First-principles data

- CeAuGe (space group P63/mmc): r2SCAN meta-GGA formation energy from the elements -0.90 eV per atom
- TaWMo2 (space group Imm2): r2SCAN meta-GGA formation energy from the elements -0.13 eV per atom